| Crystal | Symmetry | System | Functional | Remark | Result |
|---|---|---|---|---|---|
| rock-salt PbSe | Fm-3m | P on Pb's site | DD-RSH-CAM | this method missed its lab check | most positive stable charge state 1 e; lowest stable net charge 0.00 e |
| magnesium aluminum oxide spinel | - | substitutional Zr on the Al site | r2SCAN with HSE06 band edges | this method missed its lab check | most positive stable charge state 1 e; lowest stable net charge -1 e |
| macedonite (PTO) | - | substitutional As on the O site, on the 1b site with 1 Ti neighbours at a mean 1.76 Å | DD-RSH-CAM | a further charge may be stable; this method missed its lab check | most positive stable charge state 7 e |
| rhombohedral BTO | - | Pt interstitial | r2SCAN with HSE06 band edges | a lower state may be missing; the carriers may be the host's own; a charge may not be stable; a further charge may be stable | most positive stable charge state 5 e |